We ran hybrid DFT (HSE06) on free-standing 2H-MoTe₂ monolayer with Os at the Mo site (remark: such sites, shapes and spins missed their lab check) and found that its d(Os–Te) to the nearest neighbour at q = 0 is 2.59 Å, its Bader charge of Os for the defect in charge state 0 is -0.30 e, its d(Os–Te) to the nearest neighbour at q = -1 is 2.59 Å and its Bader charge of Os for the defect in charge state -1 is -0.29 e.